DFT results

At the DFT (r2SCAN) level, Hf3 O8 Sn1 (#215) shows a V/N of 11.1 Å^3/atom. At the TM level, Sr4SSe3 (P4/mmm) shows a V/N of 29.6 Å^3/atom.